Calculated properties

When Sr$_{2}$HfO$_{4}$ (space group P4$_{2}$/ncm) is calculated with HSE06, with r²SCAN's spin-orbit correction, the calculated bandgap of the photodiode absorber is 5.41 eV.

We ran r²SCAN with the gap of HSE06, with independent particles on SrBi2Nb2O9 (space group Cmc21) and found that its k (film, λ = 248 nm) is 0.40 and its real part of the film's complex refractive index at 248 nm is 3.21.

When CuGaAl$_{4}$Se$_{8}$ (space group P$\bar{4}$) is calculated with r2SCAN, the magnetic moment per atom is 0.0 μB/atom.

When AgZn$_{2}$InTe$_{4}$ (space group I$\bar{4}$) is calculated with r²SCAN+rVV10, the mass density is 5.86 g/cm3, the E$_{hull}$ (compound itself excluded from the hull) is 7 meV per atom and the energy of cohesion is 2.82 eV atom⁻¹.